Simulation summary

1. Y6PuO12 (space group R-3): r2SCAN+U calculated minimum direct band gap 1.57 eV, calculated band gap in the presence of spin-orbit coupling 1.46 eV
2. NdOsO4 (space group Pna21): HSE06 (remark: 4f levels left out) calculated minimum direct band gap 2.11 eV
3. orthorhombic SrSnOSe (space group Pnma, no. 62): HSE06 calculated minimum direct band gap 2.04 eV, calculated band gap in the presence of spin-orbit coupling 1.99 eV, calculated smallest same-k valence-to-conduction gap with SOC 1.99 eV
4. tetragonal ordered Mg₀.₂Hg₀.₄Cd₀.₄Se (space group I-4m2, no. 119): GW (G₀W₀@r2SCAN) calculated minimum direct band gap 1.07 eV, quasi-particle pole strength at the valence band top 0.73, spectral weight of the quasiparticle peak at the CBM 0.77, calculated band gap in the presence of spin-orbit coupling 0.98 eV, calculated smallest same-k valence-to-conduction gap with SOC 0.98 eV
5. triclinic Y₁₁Nb₃O₂₄ (space group P1, no. 1): HSE06 calculated minimum direct band gap 4.88 eV, calculated band gap in the presence of spin-orbit coupling 4.81 eV
6. hexagonal YAlCO (space group P6₃mc, no. 186): r2SCAN calculated minimum direct band gap 2.49 eV
7. RbAmO3 (space group Pm-3m): HSE06 calculated minimum direct band gap 2.51 eV
8. triclinic Hf₂ON₂ (space group P1, no. 1): r2SCAN calculated minimum direct band gap 2.50 eV, calculated band gap in the presence of spin-orbit coupling 2.42 eV
9. monoclinic C₄₀H₂₆Br₂ (space group C2, no. 5): HSE06 calculated minimum direct band gap 3.17 eV, calculated band gap in the presence of spin-orbit coupling 3.05 eV
10. monoclinic Na₂Ti(BO₃)₂ (space group C2/m, no. 12): HSE06 calculated minimum direct band gap 4.11 eV, calculated band gap in the presence of spin-orbit coupling 4.11 eV
11. orthorhombic Eu₂AlSbO₇ (space group Imma, no. 74): HSE06 calculated minimum direct band gap 2.47 eV
12. rhombohedral InNbO₃ (space group R-3, no. 148): HSE06 calculated minimum direct band gap 2.05 eV, calculated band gap in the presence of spin-orbit coupling 1.53 eV
13. monoclinic C₁₁H₂₁NO₄ (space group P2₁, no. 4): HSE06 calculated minimum direct band gap 6.67 eV, calculated band gap in the presence of spin-orbit coupling 6.67 eV
14. tetragonal Sr₈P₅Cl (space group I-4, no. 82): HSE06 calculated minimum direct band gap 2.18 eV, calculated band gap in the presence of spin-orbit coupling 2.16 eV
15. triclinic Na₂FeO₃ (space group P-1, no. 2): HSE06 calculated minimum direct band gap 2.44 eV
16. cubic TiPdPb (space group F-43m, no. 216): HSE06 calculated minimum direct band gap 1.49 eV, calculated band gap in the presence of spin-orbit coupling 0.57 eV, calculated smallest same-k valence-to-conduction gap with SOC 1.33 eV